Computed values

Ir(111)-(2×2) with 0.25 ML of O in fcc sites, surface Ir atom (bonded to 9 Ir, and to I of the adsorbate; 1.3 Å below the adsorbate-free surface's top heavy atom; one of 3 alike) beside reacted HI (split into I (on Ir) and H (on O)), 0.98 nm⁻² coverage
functional: PBEsol ΔSCF on r²SCAN+rVV10 geometries
remark: its lab check passed, but had no case like this; other products may be lower
core-level Ir 4f7/2 binding energy (from the Fermi level, calibrated to one measured line): 60.49 eV
core-level Ir 4f7/2 binding-energy shift (relative to the substrate's own line): -0.32 eV